K₂SiTeO₆ [R3, No. 146] was studied in r2SCAN+rVV10, where its shear modulus equals 51 GPa and its Young's modulus equals 130 GPa.
Within DFT-r2SCAN, BeNiNb₄Ta₄Si₂ [P4, No. 75] is found to have a shear modulus of 133 GPa and a Young's modulus of 330 GPa.
Be₂TiC₂ [P3̄m1, No. 164] was studied in DFT-r2SCAN, where its shear modulus equals 231 GPa and its Young's modulus equals 521 GPa.
La₃Si₂ [P4/mbm, No. 127] was studied in DFT-r2SCAN, where its shear modulus equals 32 GPa and its Young's modulus equals 81 GPa.
ordered CdSe₀.₈S₀.₂ [P3m1, No. 156] was studied in r2SCAN+rVV10, where its shear modulus equals 14 GPa and its Young's modulus equals 39 GPa.
WGe₂ [I4/mmm, No. 139] was studied in DFT-r2SCAN, where its shear modulus equals 156 GPa and its Young's modulus equals 368 GPa.
Within DFT-r2SCAN, Bi2Zr2O7 [Fd-3m] is found to have a shear modulus of 77 GPa and a Young's modulus of 199 GPa.
Within DFT-r2SCAN, Ba₂₄IrB₈O₂₄P₇ [P3m1, No. 156] is found to have a shear modulus of 25 GPa and a Young's modulus of 65 GPa.
Within r2SCAN+rVV10, SnIn₁₀CdTe₁₂Se₆ [P1, No. 1] is found to have a shear modulus of 13 GPa and a Young's modulus of 32 GPa.
Cs2(N3)I [I4/mmm] was studied in r2SCAN+rVV10, where its shear modulus equals 10 GPa and its Young's modulus equals 25 GPa.
Within r2SCAN+rVV10, SnInScHgS₆ [P2/c, No. 13] is found to have a shear modulus of 22 GPa and a Young's modulus of 57 GPa.
Sc₂Sr₄O₆Te [I4/mmm, No. 139] was studied in r2SCAN+rVV10, where its shear modulus equals 52 GPa and its Young's modulus equals 131 GPa.